First-principles data

With r2SCAN, we obtain for La3Cu2In3 in C2/m a bulk elastic modulus of 54 GPa. Calculations on CoIr3 in Imm2 with r2SCAN yield a Co 3d projected DOS at the Fermi level (states/eV per Co atom) of 0.98 and an Ir 5d projected DOS at the Fermi level (states/eV per Ir atom) of 0.56. With r2SCAN, we obtain for Mg5Zn2 in C2/c (remark: elastically unstable) a C11 of 54.6 GPa, a C12 of 27.8 GPa, a C13 of 30.3 GPa, a C22 of 62.4 GPa, a C23 of 36.0 GPa and a C33 of 90.8 GPa. With r2SCAN, we obtain for Sr2ZnWO6 in I4/m an electric field gradient Vzz at Sr of -4.55 ×10²¹ V/m², a Sr-site field-gradient asymmetry parameter of 0.00, a size of the Sr NMR quadrupolar coupling CQ of 33.5 MHz, a highest ν_NQR(Sr) of 5.59 MHz, an electric field gradient Vzz at Zn of 0.64 ×10²¹ V/m² and a Zn-site field-gradient asymmetry parameter of 0.00.